Computed values

BAs (F-43m) with O on 6.25% of the As sites (2.3×10²¹ cm⁻³), periodic array of neutral dopants, at the undoped r2SCAN lattice, site symmetry mm2, no spin-orbit coupling | DFT (r2SCAN) (remark: not checked against measurements; one dopant per cell can't show mixed charge states) | free-carrier-to-dopant ratio n_free/N_dop (carriers in host bands): 0.00